Relaxed structures from a DFT study of a free-standing (001) film of 6 cation layers cut from monoclinic (P21/c) Hf0.5Zr0.5O2; Hf and Zr in alternate planes, 2×1 cell, bare, doped with 2 La for Hf and 1 O vacancy per 53 Å² cell

They can include metastable forms, forms that only their symmetry keeps from distorting, and reference structures, such as a clean host or a free molecule. Many lattices were held, and may come from another functional. Learned potentials proposed many of the starting structures, and made any amorphous part.

A film (10 Hf, 2 La, 47 O and 12 Zr atoms), relaxed in r2SCAN+rVV10:
71
Lattice="10.2174 0 0 0 5.2076 0 0 0 29.5" pbc="T T F"
O 9.22 1.475 7.003
O 6.873 4.338 7.055
O 4.008 4.4 7.098
O 1.073 4.1 7.24
Zr 5.478 3.394 8.004
Hf 8.037 0.357 8.051
Zr 0.106 2.683 8.141
Hf 2.553 4.86 8.34
O 6.698 1.753 8.609
O 1.649 1.495 8.67
O 8.941 3.978 9.16
O 3.877 3.603 9.478
O 3.844 0.949 9.603
O 9.104 1.347 9.671
O 6.333 4.07 9.795
O 1.255 3.835 9.898
Hf 2.615 2.309 10.518
Hf 7.592 2.504 10.47
Zr 4.803 4.981 10.936
Zr 9.955 5.008 10.87
O 6.362 1.167 11.33
O 1.262 1.065 11.378
O 8.361 3.93 11.814
O 3.228 3.871 11.965
O 3.677 1.313 12.189
O 8.771 1.356 12.177
O 0.511 4.216 12.706
O 5.699 4.154 12.672
Hf 7.264 0.254 13.105
Hf 2.136 0.221 13.155
Zr 9.486 2.811 13.528
Zr 4.363 2.831 13.56
O 0.904 1.631 13.957
O 5.986 1.589 13.955
O 7.912 3.937 14.476
O 2.773 3.938 14.563
O 8.357 1.266 14.749
O 3.25 1.273 14.791
O 0.023 3.523 15.447
O 5.173 3.603 15.367
Hf 6.818 2.394 15.723
Hf 1.713 2.389 15.781
Zr 3.912 4.99 16.208
Zr 9.055 5.02 16.164
O 0.512 0.928 16.534
O 5.546 1.015 16.576
O 7.456 3.912 17.114
O 2.327 3.903 17.193
O 7.932 1.384 17.295
O 2.823 1.375 17.41
O 4.737 4.195 18.036
O 9.764 4.374 18.155
Hf 6.386 0.206 18.317
Hf 1.285 0.265 18.422
Zr 8.595 2.822 18.757
Zr 3.418 2.842 18.882
O 10.213 1.675 19.122
O 5.014 1.467 19.282
O 7.487 1.304 19.751
O 1.848 3.968 19.789
O 7.04 3.976 19.761
O 2.362 1.34 19.996
Zr 6.003 2.443 20.751
O 4.302 3.509 20.792
Zr 0.818 2.455 21.033
O 9.127 3.136 21.005
La 8.464 0.168 21.51
La 2.841 5.032 21.805
O 0.456 0.657 21.879
O 6.494 1.315 22.251
O 1.909 3.193 22.497

A film (10 Hf, 2 La, 47 O and 12 Zr atoms), relaxed in r2SCAN+rVV10:
71
Lattice="10.2174 0 0 0 5.2076 0 0 0 29.5" pbc="T T F"
O 9.234 1.475 7.003
O 6.891 4.338 7.049
O 4.027 4.414 7.102
O 1.098 4.089 7.236
Hf 8.049 0.36 8.05
Zr 5.493 3.399 8
Zr 0.12 2.683 8.14
Hf 2.567 4.858 8.345
O 6.706 1.753 8.608
O 1.651 1.485 8.687
O 8.96 3.984 9.151
O 3.89 3.596 9.478
O 3.849 0.945 9.617
O 9.111 1.351 9.674
O 6.348 4.074 9.79
O 1.274 3.839 9.895
Hf 2.623 2.307 10.528
Hf 7.598 2.503 10.47
Zr 4.816 4.974 10.939
Zr 9.971 5.006 10.864
O 6.372 1.165 11.334
O 1.262 1.078 11.402
O 8.384 3.924 11.799
O 3.249 3.863 11.968
O 3.683 1.303 12.206
O 8.784 1.342 12.184
O 5.721 4.137 12.666
O 0.548 4.18 12.674
Hf 7.278 0.245 13.108
Hf 2.143 0.21 13.167
Zr 9.516 2.8 13.518
Zr 4.378 2.827 13.564
O 0.897 1.578 14.009
O 5.986 1.566 13.962
O 7.949 3.922 14.443
O 2.8 3.932 14.566
O 3.257 1.274 14.816
O 8.366 1.26 14.77
O 0.095 3.578 15.385
O 5.203 3.616 15.365
Hf 6.826 2.381 15.723
Hf 1.734 2.389 15.811
Zr 3.942 4.995 16.217
Zr 9.069 4.982 16.151
O 0.466 1.015 16.631
O 5.533 1.059 16.616
O 7.522 3.857 17.043
O 2.378 3.911 17.199
O 7.904 1.31 17.341
O 2.843 1.377 17.45
O 4.761 4.247 18.076
O 9.889 4.203 18.058
Hf 1.332 0.22 18.409
Hf 6.318 0.335 18.42
Zr 8.616 2.768 18.663
Zr 3.545 2.837 18.971
O 10.095 1.401 19.266
O 5.09 1.597 19.403
O 7.241 4.083 19.587
O 1.82 3.904 19.824
O 7.54 1.385 19.911
O 2.356 1.287 20.025
O 4.305 3.695 20.84
O 9.22 3.272 20.855
Zr 8.663 0.013 21
Zr 0.811 2.362 21.006
La 6.288 2.82 21.295
La 2.709 4.955 21.841
O 0.231 0.588 21.861
O 7.217 4.958 22.223
O 1.934 2.991 22.497

A film (10 Hf, 2 La, 47 O and 12 Zr atoms), relaxed in r2SCAN+rVV10:
71
Lattice="10.2174 0 0 0 5.2076 0 0 0 29.5" pbc="T T F"
O 9.192 1.51 7.013
O 3.977 4.443 7.119
O 6.839 4.373 7.067
O 1.045 4.136 7.259
Zr 5.446 3.429 8.02
Hf 8.008 0.392 8.06
Zr 0.075 2.717 8.153
Hf 2.522 4.898 8.36
O 6.671 1.79 8.617
O 1.617 1.532 8.692
O 8.91 4.012 9.167
O 3.843 3.643 9.499
O 3.813 0.991 9.621
O 9.076 1.38 9.68
O 6.299 4.104 9.808
O 1.221 3.873 9.922
Hf 2.583 2.348 10.539
Hf 7.567 2.544 10.478
Zr 9.928 5.05 10.884
Zr 4.772 5.02 10.952
O 6.336 1.201 11.332
O 1.232 1.106 11.4
O 8.334 3.976 11.813
O 3.19 3.913 11.99
O 3.647 1.355 12.208
O 8.743 1.408 12.183
O 5.665 4.194 12.686
O 0.467 4.281 12.753
Hf 7.238 0.29 13.103
Hf 2.107 0.267 13.186
Zr 9.467 2.841 13.546
Zr 4.322 2.874 13.579
O 5.955 1.632 13.95
O 0.898 1.698 13.978
O 7.898 3.976 14.461
O 2.731 3.979 14.595
O 8.332 1.296 14.744
O 3.229 1.314 14.82
O 5.139 3.647 15.38
O 10.178 3.499 15.535
Hf 6.779 2.436 15.706
Hf 1.703 2.429 15.837
Zr 3.88 5.034 16.242
Zr 9.034 5.068 16.155
O 0.543 0.892 16.515
O 5.514 1.066 16.593
O 7.452 3.946 17.064
O 2.316 3.942 17.235
O 7.89 1.412 17.263
O 2.833 1.415 17.461
O 4.724 4.255 18.08
O 9.691 4.514 18.266
Hf 1.299 0.279 18.435
Hf 6.342 0.29 18.355
Zr 8.563 2.85 18.632
O 0.068 1.847 18.995
Zr 3.527 2.844 19.006
O 5.116 1.554 19.391
O 7.128 4.04 19.662
O 7.644 1.312 19.756
O 1.818 3.952 19.829
O 2.346 1.317 20.049
O 4.269 3.582 20.885
Zr 0.726 2.43 20.973
O 9.037 3.188 21.043
Zr 8.539 5.182 21.031
La 6.247 2.51 21.25
O 0.189 0.562 21.623
La 2.709 4.958 21.808
O 7.114 0.343 22.24
O 1.809 3.052 22.487

A film (10 Hf, 2 La, 47 O and 12 Zr atoms), relaxed in r2SCAN+rVV10:
71
Lattice="10.2174 0 0 0 5.2076 0 0 0 29.6" pbc="T T F"
O 9.108 1.547 7.021
O 6.775 4.407 7.072
O 3.918 4.501 7.126
O 0.993 4.147 7.243
Zr 5.373 3.475 8.025
Hf 7.924 0.436 8.072
Zr 0 2.755 8.152
Hf 2.447 4.927 8.364
O 6.574 1.822 8.645
O 1.516 1.544 8.718
O 8.846 4.063 9.16
O 3.77 3.657 9.493
O 3.716 1.008 9.655
O 8.982 1.43 9.693
O 6.231 4.155 9.815
O 1.161 3.913 9.897
Hf 7.468 2.567 10.501
Hf 2.497 2.379 10.558
Zr 9.856 5.072 10.867
Zr 4.693 5.039 10.966
O 1.126 1.162 11.443
O 6.225 1.255 11.392
O 8.269 3.998 11.811
O 3.147 3.927 11.972
O 3.55 1.372 12.247
O 8.646 1.41 12.198
O 0.47 4.181 12.615
O 5.619 4.176 12.686
Hf 7.149 0.312 13.136
Hf 2.017 0.253 13.188
Zr 9.396 2.877 13.514
Zr 4.273 2.889 13.602
O 0.69 1.528 14.092
O 5.813 1.554 14.08
O 7.866 4.002 14.445
O 2.749 4.005 14.538
O 8.22 1.341 14.774
O 3.118 1.365 14.839
O 0.099 3.787 15.263
O 5.18 3.754 15.446
Hf 1.555 2.424 15.816
Hf 6.695 2.37 15.82
Zr 8.986 5.066 16.103
Zr 3.862 5.104 16.231
O 5.257 1.401 16.849
O 0.02 1.456 16.823
O 7.643 3.733 17.047
O 2.4 3.801 17.09
O 2.467 1.168 17.349
O 7.802 1.148 17.365
O 9.936 4.188 17.936
O 4.451 4.704 18.294
Zr 9.038 2.446 18.418
Zr 1.391 5.138 18.588
La 3.935 2.425 18.683
La 6.582 5.002 18.86
O 0.09 1.312 19.49
O 7.197 2.7 19.509
O 2.231 3.682 19.777
O 2.499 1.002 20.249
O 5.003 3.513 20.7
O 9.839 3.613 20.653
O 7.641 0.585 20.958
Hf 1.124 2.302 21.161
Zr 3.502 4.695 21.282
Hf 6.487 2.275 21.382
O 4.969 0.926 21.591
Zr 8.976 4.791 21.932
O 0.156 0.995 22.335
O 2.303 3.494 22.33
O 7.627 3.362 22.579

A film (10 Hf, 2 La, 47 O and 12 Zr atoms), relaxed in r2SCAN+rVV10:
71
Lattice="10.2174 0 0 0 5.2076 0 0 0 29.5" pbc="T T F"
O 9.054 1.522 7.006
O 6.745 4.414 6.991
O 3.874 4.494 7.048
O 0.956 4.115 7.194
Zr 5.342 3.477 7.936
Hf 7.858 0.419 8.058
Zr 10.167 2.74 8.115
Hf 2.41 4.913 8.298
O 6.529 1.839 8.601
O 1.462 1.521 8.676
O 8.817 4.057 9.122
O 3.749 3.652 9.421
O 3.69 1.007 9.551
O 8.926 1.426 9.682
O 6.22 4.204 9.701
O 1.13 3.907 9.858
Hf 2.474 2.368 10.477
Hf 7.423 2.597 10.458
Zr 9.829 5.074 10.831
Zr 4.675 5.053 10.877
O 6.205 1.26 11.337
O 1.101 1.165 11.393
O 8.253 4.011 11.76
O 3.123 3.935 11.897
O 3.537 1.363 12.136
O 8.618 1.427 12.2
O 5.638 4.129 12.531
O 0.423 4.21 12.629
Hf 2 0.26 13.112
Hf 7.13 0.299 13.094
Zr 4.265 2.886 13.481
Zr 9.37 2.873 13.516
O 5.78 1.518 14.019
O 0.685 1.556 14.044
O 7.866 4.022 14.404
O 2.71 3.979 14.458
O 3.1 1.328 14.715
O 8.202 1.375 14.783
O 5.186 3.792 15.182
O 0.052 3.745 15.419
Hf 6.636 2.42 15.748
Hf 1.58 2.373 15.773
Zr 3.855 5.06 16.072
Zr 8.96 5.115 16.15
O 0.146 1.383 16.803
O 5.118 1.447 16.765
O 2.515 3.732 17.031
O 7.493 3.819 16.983
O 2.685 1.15 17.321
O 7.563 1.188 17.276
O 4.834 4.16 17.854
O 9.496 4.73 18.261
Zr 3.899 2.455 18.394
Zr 6.489 5.146 18.497
La 9.021 2.433 18.61
La 1.421 5.015 18.798
O 5.159 1.271 19.425
O 2.031 2.697 19.453
O 7.289 3.675 19.695
O 7.577 1.006 20.171
O 10.061 3.498 20.647
O 4.659 3.566 20.55
O 2.496 0.585 20.891
Hf 6.192 2.287 21.08
Zr 8.564 4.691 21.205
Hf 1.333 2.269 21.326
O 10.038 0.912 21.528
Zr 3.834 4.775 21.84
O 7.351 3.494 22.249
O 5.234 0.971 22.256
O 2.483 3.364 22.509

A film (10 Hf, 2 La, 47 O and 12 Zr atoms), relaxed in r2SCAN+rVV10:
71
Lattice="10.2174 0 0 0 5.2076 0 0 0 29.6" pbc="T T F"
O 9.082 1.505 7.007
O 6.75 4.372 7.047
O 3.892 4.472 7.108
O 0.971 4.102 7.228
Zr 5.348 3.44 8
Hf 7.893 0.397 8.058
Zr 10.189 2.715 8.138
Hf 2.42 4.889 8.35
O 6.548 1.791 8.624
O 1.481 1.502 8.713
O 8.822 4.027 9.141
O 3.745 3.619 9.474
O 3.686 0.973 9.637
O 8.952 1.394 9.68
O 6.208 4.13 9.784
O 1.135 3.879 9.887
Hf 2.47 2.343 10.545
Hf 7.442 2.541 10.48
Zr 4.667 5.005 10.942
Zr 9.833 5.042 10.854
O 1.099 1.135 11.441
O 6.197 1.227 11.37
O 8.248 3.969 11.786
O 3.122 3.896 11.955
O 3.524 1.336 12.231
O 8.62 1.38 12.185
O 0.443 4.157 12.615
O 5.6 4.138 12.653
Hf 7.12 0.286 13.113
Hf 1.993 0.224 13.184
Zr 9.374 2.844 13.503
Zr 4.251 2.857 13.575
O 0.671 1.497 14.095
O 5.785 1.52 14.063
O 7.846 3.989 14.411
O 2.713 3.949 14.522
O 3.101 1.316 14.835
O 8.191 1.329 14.762
O 0.048 3.728 15.276
O 5.144 3.727 15.396
Hf 6.648 2.35 15.804
Hf 1.57 2.416 15.806
Zr 8.945 5.044 16.069
Zr 3.837 5.052 16.246
O 0.052 1.401 16.831
O 5.235 1.377 16.864
O 7.609 3.723 17.002
O 2.287 3.868 17.064
O 7.779 1.146 17.335
O 2.495 1.202 17.388
O 9.866 4.237 17.951
O 4.506 4.551 18.22
Zr 9.04 2.447 18.307
Zr 1.327 5.2 18.558
La 4.015 2.323 18.778
La 6.569 5.043 18.915
O 0.046 1.412 19.507
O 7.314 2.788 19.511
O 2.284 3.719 19.734
O 2.412 1.023 20.235
O 9.954 3.782 20.735
O 5.04 1.039 20.806
O 5.096 3.623 20.769
O 7.691 0.631 21.031
Zr 3.48 4.705 21.131
Hf 1.114 2.363 21.169
Hf 6.589 2.349 21.298
Zr 9.027 4.867 22.022
O 2.388 3.522 22.293
O 0.177 1.116 22.407
O 7.681 3.406 22.593

A film (10 Hf, 2 La, 47 O and 12 Zr atoms), relaxed in r2SCAN+rVV10:
71
Lattice="10.2174 0 0 0 5.2076 0 0 0 29.6" pbc="T T F"
O 6.162 5.037 6.995
O 0.399 4.769 7.133
O 3.322 0.278 7.166
O 8.396 2.093 7.244
Zr 4.672 4.191 7.874
Zr 9.555 3.467 8.085
Hf 1.758 0.429 8.349
Hf 7.113 1.032 8.251
O 5.784 2.526 8.623
O 0.825 2.235 8.652
O 8.114 4.546 9.215
O 3.039 4.191 9.38
O 5.554 4.972 9.592
O 0.448 4.6 9.741
O 2.731 1.463 10.043
O 7.946 1.793 10.055
Hf 6.589 3.294 10.489
Hf 1.621 3.093 10.57
Zr 4.032 0.277 10.978
Zr 9.166 0.311 10.954
O 5.28 1.973 11.334
O 0.208 1.886 11.388
O 8.062 3.94 11.876
O 2.958 3.889 11.976
O 5.582 4.354 12.188
O 0.446 4.33 12.292
O 8.347 1.124 12.736
O 3.236 1.12 12.755
Zr 4.499 2.739 13.16
Zr 9.594 2.75 13.188
Hf 1.905 5.03 13.622
Hf 7.05 5.02 13.589
O 5.783 1.401 14.054
O 0.699 1.456 14.058
O 8.1 3.437 14.503
O 3.021 3.48 14.542
O 5.563 3.861 14.78
O 0.439 3.875 14.892
O 7.858 0.64 15.42
O 2.749 0.695 15.427
Hf 1.478 2.298 15.846
Hf 6.648 2.29 15.797
Zr 4.105 4.569 16.137
Zr 9.23 4.624 16.296
O 5.493 0.849 16.829
O 0.249 1.038 16.77
O 2.999 3.014 17.097
O 8.045 3.003 17.082
O 5.466 3.358 17.323
O 0.604 3.557 17.535
O 3.406 0.165 18.094
O 8.655 5.122 18.248
Zr 4.331 1.939 18.322
La 9.404 2.02 18.761
Zr 1.913 4.271 18.909
La 6.659 4.594 18.912
O 6.03 1.649 19.512
O 3.081 2.788 19.712
O 0.786 0.572 19.804
O 0.688 3.281 20.463
O 8.207 0.742 20.729
O 3.206 0.326 20.884
O 5.645 3.715 21.033
Hf 1.961 1.883 21.349
Zr 9.749 4.813 21.305
Hf 6.763 2.002 21.389
O 8.31 3.325 21.477
Zr 4.317 4.579 22.125
O 0.655 0.762 22.442
O 5.625 0.92 22.605
O 3.02 3.062 22.556

A film (10 Hf, 2 La, 47 O and 12 Zr atoms), relaxed in r2SCAN+rVV10:
71
Lattice="10.2174 0 0 0 5.2076 0 0 0 29.4" pbc="T T F"
O 8.504 1.218 7
O 0.408 3.921 7.022
O 3.304 3.902 7.192
O 6.109 4.079 7.269
Zr 9.736 2.452 7.955
Hf 7.351 0.106 8.118
Hf 1.813 4.695 8.183
O 1.165 1.373 8.415
Zr 4.696 3.164 8.351
O 6.115 1.566 8.794
O 8.425 3.777 9.067
O 3.577 1.5 9.4
O 0.68 3.619 9.555
O 8.638 1.135 9.699
O 3.228 4.054 9.797
O 5.897 4.073 9.92
Hf 7.249 2.51 10.35
Hf 2.005 2.325 10.475
Zr 4.585 0.298 10.734
Zr 9.621 4.807 10.857
O 1.142 0.646 11.032
O 6.149 1.312 11.497
O 8.225 3.519 11.829
O 3.356 1.78 12.049
O 0.673 3.401 12.11
O 9.076 0.816 12.444
O 4.528 4.412 12.495
La 1.99 5.131 13.254
La 6.975 5.099 13.397
Zr 9.567 2.507 13.538
Zr 4.427 2.675 13.664
O 6.204 1.956 14.042
O 0.955 1.608 14.251
O 8.334 3.729 14.684
O 3.14 3.779 14.779
O 8.448 1.218 15.042
O 3.436 1.272 14.956
O 0.555 3.911 15.174
O 5.616 3.973 15.251
Hf 1.908 2.464 15.93
Hf 7.055 2.506 15.938
Zr 9.38 5.001 16.216
Zr 4.196 5.033 16.297
O 5.742 1.168 16.725
O 0.62 1.159 16.815
O 7.775 4.01 17.212
O 2.636 3.95 17.272
O 3.025 1.383 17.625
O 8.114 1.444 17.649
O 5.08 4.214 18.039
O 10.207 4.183 18.019
Hf 6.62 0.315 18.543
Hf 1.49 0.298 18.576
Zr 3.773 2.893 18.918
Zr 8.898 2.9 18.913
O 0.242 1.627 19.444
O 5.364 1.645 19.403
O 2.305 4.049 19.827
O 7.425 4.065 19.792
O 2.606 1.378 20.372
O 7.713 1.382 20.377
O 4.717 3.775 20.705
O 9.838 3.786 20.71
Hf 1.052 2.49 21.277
Hf 6.161 2.488 21.259
Zr 3.452 5.046 21.516
Zr 8.563 5.057 21.509
O 4.987 1.135 22.128
O 10.094 1.14 22.149
O 2.226 3.75 22.4
O 7.328 3.757 22.376

A film (10 Hf, 2 La, 47 O and 12 Zr atoms), relaxed in r2SCAN+rVV10:
71
Lattice="10.2174 0 0 0 5.2076 0 0 0 29.5" pbc="T T F"
O 6.629 4.173 7.003
O 3.698 4.304 7.091
O 8.717 1.261 7.221
O 0.893 3.492 7.342
Zr 5.184 3.26 7.897
Hf 7.514 0.147 8.301
Zr 9.882 2.366 8.326
Hf 2.237 4.519 8.391
O 6.224 1.647 8.72
O 0.846 0.799 8.889
O 8.64 3.809 9.358
O 3.649 3.346 9.482
O 6.061 4.145 9.585
O 3.329 0.702 9.676
O 8.574 1.182 9.921
O 1.083 3.541 10.005
Hf 7.05 2.493 10.631
Zr 10.012 5.068 10.581
Hf 2.51 2.185 10.805
Zr 4.539 4.855 10.94
O 6.066 0.95 11.318
O 0.959 1.178 11.537
O 3.134 3.72 12.077
O 5.764 3.571 12.168
O 3.647 1.187 12.296
O 8.216 2.232 12.315
O 9.681 4.492 12.532
La 7.204 0.106 13.262
La 1.777 5.204 13.525
Zr 4.421 2.679 13.665
Zr 9.499 2.814 13.782
O 1.121 2.136 14.058
O 5.978 1.642 14.324
O 3.195 3.874 14.817
O 8.21 3.933 14.889
O 3.331 1.343 15.094
O 8.52 1.394 15.052
O 5.61 3.973 15.243
O 0.457 4.061 15.381
Hf 1.914 2.616 16.014
Hf 6.966 2.561 15.983
Zr 4.239 5.118 16.304
Zr 9.242 5.134 16.412
O 0.616 1.254 16.78
O 5.709 1.256 16.902
O 2.626 4.113 17.308
O 7.691 4.02 17.372
O 2.984 1.542 17.716
O 8.109 1.459 17.72
O 5.054 4.293 18.104
O 10.135 4.329 18.146
Hf 1.482 0.414 18.617
Hf 6.562 0.395 18.67
Zr 3.75 3.001 18.997
Zr 8.836 2.985 19.01
O 5.319 1.735 19.525
O 0.231 1.756 19.47
O 7.371 4.148 19.925
O 2.273 4.164 19.879
O 2.574 1.48 20.449
O 7.68 1.476 20.465
O 4.689 3.888 20.795
O 9.778 3.861 20.802
Hf 1.019 2.585 21.336
Hf 6.123 2.592 21.364
Zr 8.522 5.14 21.61
Zr 3.414 5.156 21.595
O 4.944 1.241 22.231
O 10.07 1.224 22.203
O 2.184 3.85 22.46
O 7.292 3.847 22.497
